When a neutral H interstitial in Ti8AlC4 in C2/m (26-atom cell) is calculated with r²SCAN, the largest shift of a host atom is 0.111 Å.
We ran r²SCAN on a neutral H interstitial in Ir9Ta2Zr in P4/mmm (supercell size: 24 atoms) and found that its largest shift of a host atom is 0.043 Å.
We ran GGA-PBEsol on a neutral N interstitial in Fe2TbSi2 in I4/mmm (supercell size: 25 atoms) (remark: not the ground state) and found that its largest shift of a host atom is 0.433 Å.
When a neutral Cu interstitial in Li4Sr3Si2N6 in C2/m (45-atom cell) is calculated with r²SCAN, the largest shift of a host atom is 1.144 Å.
We ran r²SCAN on a neutral B interstitial in Ta4Co3 in P6/mmm (28-atom cell) and found that its largest shift of a host atom is 0.552 Å.
When a neutral native B interstitial in WTiB2 in Pmc21 (supercell size: 32 atoms) is calculated with r²SCAN, the largest shift of a host atom is 0.299 Å.
When a neutral native Ir interstitial in Ir5Ti6 in Cmmm (supercell size: 33 atoms) is calculated with r²SCAN, the largest shift of a host atom is 0.244 Å.
When a neutral native In interstitial in GaIn5Se3S3 in P1 (supercell size: 36 atoms) is calculated with r2SCAN+D3(BJ), the largest shift of a host atom is 0.257 Å.
When a neutral native Al interstitial in AlGaIn2P4 in Pc (supercell size: 32 atoms) is calculated with r²SCAN, the largest shift of a host atom is 1.612 Å.
When a neutral H interstitial in ScHf3N2 in P-3m1 (36-atom cell) is calculated with r²SCAN, the largest shift of a host atom is 0.029 Å.
When a neutral O interstitial in Al5InP2As4 in Pm (supercell size: 24 atoms) is calculated with r²SCAN, the largest shift of a host atom is 0.406 Å.
We ran r²SCAN on a neutral N interstitial in AuMg7 in Fm-3m (supercell size: 64 atoms) (remark: doubtful: the cell's symmetry or starting geometry may have kept it from a lower structure) and found that its largest shift of a host atom is 1.412 Å.
We ran r²SCAN on a neutral B interstitial in Ca2IrCuN in P4/mmm (30-atom cell) and found that its largest shift of a host atom is 0.568 Å.
We ran r²SCAN on a neutral H interstitial in WMnGa2O8 in Cmmm (supercell size: 24 atoms) and found that its largest shift of a host atom is 0.260 Å.
We ran r²SCAN on a neutral N interstitial in Sr4Ag in Pm-3m (35-atom cell) and found that its largest shift of a host atom is 0.542 Å.
We ran r²SCAN on a neutral B interstitial in Pt9CrSc2 in P4/mmm (supercell size: 24 atoms) and found that its largest shift of a host atom is 0.117 Å.
We ran r²SCAN on a neutral native Au interstitial in CdAuKSe2 in P-1 (supercell size: 30 atoms) and found that its largest shift of a host atom is 1.204 Å.
We ran r²SCAN on a neutral Li interstitial in Zn7MgS4Se4 in P3m1 (supercell size: 48 atoms) and found that its largest shift of a host atom is 0.207 Å.
We ran HSE on a neutral H interstitial in InCdRbCl6 in P312 (supercell size: 27 atoms) and found that its largest shift of a host atom is 1.116 Å.
When a neutral H interstitial in Al12WNb2Ti in Cmm2 (supercell size: 48 atoms) is calculated with r²SCAN, the largest shift of a host atom is 0.060 Å.
When a neutral O vacancy defect (3-fold site) in PbZr3O8 in I-42m (supercell size: 24 atoms) is calculated with HSE, the largest shift of a host atom is 0.790 Å.
When a neutral C interstitial in ZnLaSi in P63/mmc (supercell size: 36 atoms) is calculated with r²SCAN, the largest shift of a host atom is 0.264 Å.
We ran r²SCAN on a neutral Hg interstitial in Hg3Zn5S4Te4 in Pm (32-atom cell) and found that its largest shift of a host atom is 2.197 Å.
We ran r²SCAN on a neutral native Cl interstitial in LiCsTeCl6 in P312 (supercell size: 27 atoms) and found that its largest shift of a host atom is 0.339 Å.
We ran r²SCAN on a neutral H interstitial in RuAgO3 in Pmmm (30-atom cell) and found that its largest shift of a host atom is 0.310 Å.
When a neutral Si vacancy defect (site 1 of 3) in SiSn in C2 (supercell size: 30 atoms) is calculated with r²SCAN, the largest shift of a host atom is 2.073 Å.
When a neutral O vacancy defect (site 1 of 3) in PbTiSr2O6 in P21/c (supercell size: 40 atoms) is calculated with r²SCAN, the largest shift of a host atom is 0.527 Å.
We ran HSE on a neutral Sr interstitial in SrPtTeO6 in P312 (27-atom cell) and found that its largest shift of a host atom is 0.825 Å.
When a neutral native La interstitial in MoLa2O6 in P21/c (supercell size: 36 atoms) is calculated with HSE, the largest shift of a host atom is 0.603 Å.
When a neutral As vacancy defect in Bi2In2Sr2As in C2/m (supercell size: 28 atoms) is calculated with r²SCAN, the largest shift of a host atom is 0.498 Å.
When a neutral native O interstitial in W4BaO12 in Im-3m (supercell size: 34 atoms) is calculated with r²SCAN, the largest shift of a host atom is 0.034 Å.
When a neutral native Se interstitial in MnCuSrSe3 in Cmcm (supercell size: 36 atoms) is calculated with r²SCAN, the largest shift of a host atom is 0.556 Å.